{"compound": "a-InGaZnOx (In:Ga:Zn = 63:20:17)", "method": "r2SCAN+rVV10", "remark": "a learned potential made the glass", "density [g/cm³]": 6.405, "Young's modulus [GPa]": 105, "mean coordination of the cations": 5.15, "mean bond length [Å]": 2.087, "formation energy [eV/atom]": -1.78}
{"compound": "Ta0.78Ni0.22 metallic glass", "method": "r²SCAN", "remark": "a learned potential made the glass", "density [g/cm³]": 15.26, "mean coordination": 12.6, "mean bond length [Å]": 2.892, "formation energy [eV/atom]": 0.0378}